DFT results

TiZrIn (P6_3/mmc, No. 194) / PBEsol / basal-plane ρλ: 18.13 10⁻¹⁶ Ω m² / (ρλ)_c: 6.918 10⁻¹⁶ Ω m² / VRH Poisson's ratio: 0.295 / longitudinal wave speed cL in a polycrystal: 5.037 km/s / transverse wave speed cT in a polycrystalline solid: 2.716 km/s / ΘD (elastic): 334.3 K
cubic perovskite CsHgF3 (Pm-3m, No. 221), -3.6% isotropic strain within the (111) plane / PBEsol (remark: doubtful) / harmonic average of the effective mass of holes over crystal directions: 0.837 mₑ
ScZrN (P-6m2, No. 187), +0.75% isotropic strain within the (11-20) plane / r²SCAN / strain perpendicular to the (11-20) plane: -0.308 %
Li2CdF6 (Fm-3m, No. 225) / HSE06 (remark: doubtful: a missing or small moment may come from starting with too little spin, or none) / density of electronic states g(E) within roughly 0.2 eV on either side of the Fermi level: 0.599 states/eV per atom
Fe3Rh4Ge (P4/mmm, No. 123), under 8 GPa pressure / r²SCAN / density of electronic states g(E) within roughly 0.2 eV on either side of the Fermi level: 0.611 states/eV per atom / electron spin polarization in an energy window around EF: -62.79 % / highest spin moment of any atom: 3.418 μ_B
LaCd2SnGe (I4mm, No. 107) / PET-OMat-S (machine-learned potential) (remark: without LO-TO splitting) / highest Γ-point phonon frequency: 177 1/cm
Rb2CrBr4 (I4/mmm, No. 139) / r2SCAN+rVV10 / theoretical energy band gap: 0.00 eV
YLuO3 (R32, No. 155) / DD-RSH-CAM / theoretical Eg^dir: 7.495 eV